[r²SCAN] amorphous InGaZnO4 (a-InGaZnO4), O atom (bonded to 1 Ga and 2 Zn; 3.19 Å from the defect) at interstitial H (charge +1; as a hydroxyl; nearest metals In at 2.6 Å, Ga at 2.7 Å, Zn at 2.7 Å, Zn at 2.8 Å and Ga at 3.0 Å) (remark: not checked against measurements; a learned potential made the glass; without the cell's charged background, about 0.2 eV higher per unit of positive charge; with the core hole its sign may differ): initial-state oxygen 1s core-electron binding energy minus its mean value in the film without defects = -0.05 eV, initial-state O 1s core-level binding energy shift relative to the same atom in the defect-free structure = -0.02 eV
[CCSD(T)//PBE0-D3(BJ)] gas-phase reaction ZnCl(NHEt) → ZnCl(NH2) + C2H4 (remark: not checked against measurements): ΔH‡ (298 K), one step = 270.9 kJ/mol